Calculated properties

[r2SCAN] CaBiSe2Br (space group C2/m): volume = 30.7 Å³/atom
[HSE06] In2PbSe2Te2 (space group Cccm): calculated band gap = 1.78 eV
[PBEsol] chromium aluminum carbide MAX phase (10-12), without spin polarization: work function = 4.13 eV
[r2SCAN] AuHfNi (space group Pnma): shear modulus = 53 GPa, Young's modulus = 145 GPa
[perturbation theory (r2SCAN)] Li2SiTe4Zn (space group I-42m): electronic permittivity, as AMSET was given it = 6.5
[r2SCAN+rVV10] Cu6NiZn12 (space group R-3): bulk modulus = 126 GPa
[Slack's formula on r2SCAN's elastic constants] GeK2Se3 (space group P-1): lattice thermal conductivity at 300 K by Slack's formula = 0.52 W/(m K)
[r2SCAN] ordered Mg0.5Hg0.5 (space group Pm-3m): density = 9.14 g/cm³, energy above competing phases = -29 meV/atom, cohesive energy = 1.31 eV/atom, states at Fermi level = 0.31 per eV per atom
[r2SCAN+U, with HSE06's ε∞] MnO3Zr (space group R3c): highest vibration at Γ, with the longitudinal shift = 735 cm⁻¹
[G₀W₀@r2SCAN] Hf3N4Sc (space group Pm-3m): lifetime of electrons at 2 eV by G0W0 = 6.9 fs, inelastic mean free path of electrons at 2 eV by G0W0 = 6.0 nm, inelastic mean free path of electrons at 5 eV by G0W0 = 1.1 nm, lifetime of holes at 2 eV by G0W0 = 6.9 fs, inelastic mean free path of holes at 2 eV by G0W0 = 6.56 nm
[r2SCAN+rVV10] SrTe5Th2 (space group P21/c), temperature: 300: lattice thermal conductivity in its best direction at 300 K by the Boltzmann equation in r2SCAN = 0.94 W/(m K), mean lattice thermal conductivity with one isotope of each element at 300 K by the Boltzmann equation in r2SCAN = 0.80 W/(m K), share of the heat-carrying phonons' scattering that is by four-phonon collisions at 300 K by the Boltzmann equation in r2SCAN = 8.0 %, free path beyond which half of the heat is carried at 300 K by the Boltzmann equation in r2SCAN = 27.8 nm, lattice thermal conductivity along a at 300 K by the Boltzmann equation in r2SCAN = 0.68 W/(m K), lattice thermal conductivity along b at 300 K by the Boltzmann equation in r2SCAN = 0.94 W/(m K)
[r2SCAN+rVV10] In2Ni3S2 (space group R-3m): volume = 15.8 Å³/atom
[Boltzmann equation in r2SCAN] RbS2Sc (space group P63/mmc): share of the lattice thermal conductivity that is tunnelling between modes at 300 K by the Boltzmann equation in r2SCAN = 3.00 %, ratio of the best direction's lattice thermal conductivity to the worst's at 300 K by the Boltzmann equation in r2SCAN = 1.48, lattice thermal conductivity in its worst direction at 300 K by the Boltzmann equation in r2SCAN = 3.40 W/(m K), mean width of the phonons, as a share of their frequency, at 300 K by the Boltzmann equation in r2SCAN = 1.90 %, mean lattice thermal conductivity in r2SCAN at 300 K = 4.49 W/(m K)
[r2SCAN] BaMn2Sb2 (space group I4/mmm): formation energy = -0.75 eV/atom
[r2SCAN] zirconium cobalt hydride (space group Cmcm): largest atomic moment = 1.17 μB, magnetisation = 0.00 T, size of the spin polarisation at Fermi level = 0.00 %, lead of parallel spins over the best other order = -58 meV per magnetic atom
[r2SCAN+U] Cr2Mg3O7 (space group Cmc21) (remark: without scattering by spins): lattice thermal conductivity along a at 300 K by the Boltzmann equation in r2SCAN+U = 4.73 W/(m K), lattice thermal conductivity along b at 300 K by the Boltzmann equation in r2SCAN+U = 5.54 W/(m K), lattice thermal conductivity along c at 300 K by the Boltzmann equation in r2SCAN+U = 5.46 W/(m K), lattice thermal conductivity in its best direction at 300 K by the Boltzmann equation in r2SCAN+U = 5.54 W/(m K), mean lattice thermal conductivity with one isotope of each element at 300 K by the Boltzmann equation in r2SCAN+U = 5.27 W/(m K)
[HSE06] ordered Mg2.5Zn0.5N2 (space group Pmmn): lattice thermal conductivity in its best direction at 300 K by the Boltzmann equation in HSE06 = 8.03 W/(m K)
[HSE06] FLuS (space group R-3m): formation energy = -3.11 eV/atom
[r2SCAN] tantalum borate (space group I41/amd): lattice thermal conductivity along a at 300 K by the Boltzmann equation in r2SCAN = 43.13 W/(m K), lattice thermal conductivity along b at 300 K by the Boltzmann equation in r2SCAN = 43.13 W/(m K), lattice thermal conductivity along c at 300 K by the Boltzmann equation in r2SCAN = 51.80 W/(m K), free path beyond which half of the heat is carried at 300 K by the Boltzmann equation in r2SCAN = 188.0 nm, share of the heat-carrying phonons' scattering that is by four-phonon collisions at 300 K by the Boltzmann equation in r2SCAN = 2.4 %, lattice thermal conductivity in its best direction at 300 K by the Boltzmann equation in r2SCAN = 51.80 W/(m K)
[r2SCAN] Sr2CaMoO6 (space group P21/c), (10-1) surface: surface energy = 1.07 J/m2
[fully quasi-harmonic phonons in HSE06 (with r2SCAN's k-mesh correction)] GeNiY (space group Pnma): mean linear thermal expansion at 300 K in the full quasi-harmonic approximation by HSE06 = 13.0 10⁻⁶/K
[r2SCAN] O10Sn4Ti (space group P-1): magnetic moment = 0.00 μB/atom
[r2SCAN+U] CrO7P2 (space group P21/c): magnetic moment = 0.20 μB/atom
[r2SCAN+rVV10] Hf2PSn (space group P63/mmc): formation energy = -0.92 eV/atom
[r2SCAN] EuLi2SiTe4 (101) (space group I-42m): surface energy = 0.37 J/m2
[r2SCAN] Ti4BN2 (space group Cmcm): resistivity at 300 K of a square wire 8 nm wide in r2SCAN, with any correction for spin-orbit coupling = 42.9 μΩ cm, Drude lifetime of the electrons at 300 K in r2SCAN, with any correction for spin-orbit coupling = 15.0 fs, phonon-limited resistivity at 77 K by Ziman's formula in r2SCAN, with any correction for spin-orbit coupling = 2.58 μΩ cm, plasma energy in r2SCAN, with any correction for spin-orbit coupling = 2.88 eV, rise of the phonon-limited resistivity with temperature at 300 K = 0.459 % per K, ratio of the highest to the lowest resistivity by direction in r2SCAN, with any correction for spin-orbit coupling = 1.80
[PBEsol] Cu4Sn2Sr (space group I4/mcm): bulk modulus = 88 GPa
[r2SCAN] C2LuTa (space group R-3m): formation energy = -0.75 eV/atom
[r2SCANh] tristrontium tungstate (space group P21/c): formation energy = -2.97 eV/atom
[r2SCAN] Al2Hf3 (space group P42/mnm): magnetic moment = 0.00 μB/atom
[r2SCAN+rVV10] cyclododecasulfur (sulphur), (013) face: surface energy = 0.15 J/m2
[r2SCAN] LiO3Sc2 (space group Immm): bulk modulus = 160 GPa